Calculated properties

r²SCAN predicts that Co2 Ge1 Mn2 Si1 [Pmc21] has a formation energy per atom of -0.34 eV atom⁻¹.

r2SCAN+rVV10 gives Cs2 F6 Hg1 Zn1 [R-3m] a volume per atom of 17.6 Å3/atom.

constrained RPA (on r2SCAN's bands without spin) predicts that Ag1 F3 H1 [Pnma] (bands: r2scan) has a cRPA Hubbard U for the frontier d bands of 4.0 eV, a cRPA U/W ratio of the frontier d bands of 2.52 and an energy cost of moving an electron between two ions divided by the hopping broadening of its orbitals of 2.55.

r²SCAN gives LiO2 [Pnma] a mass density of 2.39 g/cm3, a decomposition energy ΔEd (compound minus competing phases) of 50 meV per atom, an atomization energy per atom of 3.40 eV atom⁻¹ and a density of states at the Fermi energy of 0.29 per eV per atom.